Simulation summary

At the r²SCAN level, MgNiCuGa (space group F-43m) shows a reflectance dip wavelength of 570 nm and a dip reflectance of 32 %.